DFT results

formula	symmetry	method	remark	result
Sc3Co2Pd intermetallic	P4/mmm, no. 123	r²SCAN	metallic, and in good metals electrons carry most of the heat	ratio of bulk modulus to shear modulus 1.80; longitudinal sound velocity 5.56 km/s; speed of sound (transverse waves) 3.14 km/s; mean sound speed 3.49 km/s; T_Debye 410 K; amorphous limit of the lattice thermal conductivity 1.0 W/(m·K)
Sr3InN (strontium indium nitride)	Pm-3m, no. 221	r²SCAN+rVV10	-	average volume per atom 29.1 Å³/atom